DFT results

Within HISS, MgScSi2 (P4/mmm) is found to have a theoretical band-gap energy of 0.0 eV.